Computed values

crystal, case, theory, vibrational wavenumber in the harmonic approximation using a cell with 64 sites and a single k point [1/cm]
elemental silicon (Si), "boron–lithium complex (B_Si–Li_i), charge 0, C3v symmetry, local vibrational mode: the highest of 2, mainly a stretch of Si-B", PBEsol at r2SCAN's lattice, 635